First-principles data

Crystal; Symmetry; System; experimental value; Method; Remark; Result
Fe4As3PSe4; P1; P1 site ordering, fraction of unlike pairs = 40%; -; MACE-MPA-0 (machine-learned potential); -; average volume per atom 15 Å^3/atom
ZnInAsSe; R3m; ε_biax = +1.5% in the (0001) plane; -; SevenNet-0 (machine-learned potential); -; "strain energy 3.149 meV per atom; mean in-plane stress (negative in compression) 1.207 GPa"
In8N3As4Sb; P3m1; -; -; PET-OMAD-S (machine-learned potential); -; average volume per atom 24 Å^3/atom
Fe5CoPd3Pt; Pmm2; -; -; DFT-HSE06; -; total magnetic moment per atom 1.9 Bohr magnetons per atom
PtNi3Ge2; P4mm; -; -; DFT-r2SCAN; -; formation energy from the elements -0.3 eV atom⁻¹
YWP3; Cmcm; -; -; SCAN+rVV10; -; density of states within about 0.2 eV of the Fermi energy 0.233 states/eV per atom
Ru7Rh2Ni; P3m1; -; -; DFT (LDA); -; density of states within about 0.2 eV of the Fermi energy 0.995 states/eV per atom
AgAl3; P6_3/mmc; -; -; HLE17; -; "reflectivity R(λ = 589 nm) 89.92 %; refractive index at a wavelength of 589 nm 1.036; absorption index k at 589 nm 6.083; refractive index at a wavelength of 193 nm 0.213; absorption index k at 193 nm 1.681"
UNBr; P4/nmm; -; -; vdW-DF2; doubtful; calculated bandgap energy 0.0 eV
TiIrSi; Pnma; -0.5% uniaxial deformation along [001]; -; DFT-r2SCAN; -; "lattice parameter along the a axis 6.271 angstrom; cell parameter along the b axis 3.863 angstrom; lattice parameter c 7.172 angstrom; mass density 10.25 g/cm³; average nearest-neighbor distance 2.477 angstrom; smallest first-neighbour distance of titanium 2.683 angstrom"
AlGa2N2P; Imm2; -; -; DFT-r2SCAN; -; direction-averaged hole mass mh (harmonic mean) 0.440 mₑ
C5H13Cl3N2Mg; P21; -; -; HSE06+D3; -; "calculated minimum direct energy gap 7.069 eV; direction-averaged hole mass mh (harmonic mean) 5.462 mₑ"
Mg3Nb2S8; C2/m; -; -; DFT-r2SCAN; -; electron effective mass m* 2.05 mₑ
WC-type MoC; -; -2% uniaxial deformation along [1-100]; -; DFT (LDA); -; "density of states within about 0.2 eV of the Fermi energy 0.207 states/eV per atom; Fermi velocity averaged over the Fermi surface 5.770 10⁵ m/s; strain energy 8.341 meV per atom; uniaxial normal stress (compression negative) -12.93 GPa"
cubic Mg2Ge; -; +1% uniaxial deformation along [001]; unstrained Mg2Ge (Fm-3m): refractive index 3.73; DFT-HSE06; -; "lowest photon energy hν with α ≥ 10 μm⁻¹ 2.268 eV; reflectivity R(λ = 589 nm) 42.45 %; refractive index at a wavelength of 589 nm 4.733; absorption index k at 589 nm 0.160; refractive index at a wavelength of 193 nm 0.673; absorption index k at 193 nm 2.334"
TiVMo2N4; P3m1; -; -; PBEsol+DMFT; -; calculated bandgap energy 0.0 eV